Simulation summary

When an O vacancy with added H near the interface of amorphous Al2O3 on amorphous SiO2 (1.2 Å into the amorphous Al2O3 from interface 1) is calculated with DFT (r2SCAN) (remark: one site in one model; the glass itself may hold the carrier; the same calculation in HSE06 missed its lab check), the transition level above valence band of amorphous Al2O3 (+1/-1) is 3.48 eV.